Calculated properties

formula & case & method & remark & net Bader charge per area of the lower Cu [e/nm²] & net Bader charge per area of the TaN [e/nm²] & net Bader charge per area of the upper Cu [e/nm²] \\
\hline
the fcc Cu(111) / 4 atomic planes of rock-salt TaN(001) / fcc Cu(111) junction & listed from the bottom up, matched at 5:3:5 surface cells, strained by up to 2.8%, each crystal's close-packed rows turned from the last one's by 14° then 14°, the two leads aligned & r²SCAN & an idealized interface & -3.3 & 6.6 & -3.3 \\